Calculated properties

Formula & Space group & Case & Theory & ΔE$_{f}$ of the defect at midgap under optimal growth conditions for its formation [eV] \\
\hline
In$_{3}$GaP$_{4}$ (indium gallium phosphide) & P$\bar{4}$3m & Cd incorporated on the Ga sublattice & the study of a defect (r²SCAN, against HSE06's band edges) & 0.18 \\
MgZn$_{4}$Te$_{5}$ (magnesium zinc telluride) & P3m1 & Sb incorporated on the Te sublattice & the study of a defect (r²SCAN+rVV10, against HSE06's band edges, with one trapped carrier's self-interaction removed) & 0.10 \\